First-principles data

DFT-r2SCAN predicts that SnCu₃Pd₁₂ [P4/mmm, no. 123] has a volume of 15 Å³ per atom. DFT-r2SCAN gives ZnAuYCa [P4mm, no. 99] a volume of 23 Å³ per atom. DFT-r2SCAN predicts that CuMgBa [I4/mmm, no. 139] has a volume of 31 Å³ per atom. r²SCAN+rVV10 gives PdN₂Se [Cmcm, no. 63] a volume of 23 Å³ per atom. DFT-r2SCAN predicts that Ca2Ru3CuGe4 [P-4m2] has a volume of 18 Å³ per atom. DFT-r2SCAN gives PtNi₂Sc₅ [I4/mcm, no. 140] a volume of 19 Å³ per atom. DFT-r2SCAN gives RuAuF₆ [R3̄, no. 148] a volume of 15 Å³ per atom. DFT-r2SCAN gives GaZn₄Ag₈ [C2/m, no. 12] a volume of 16 Å³ per atom.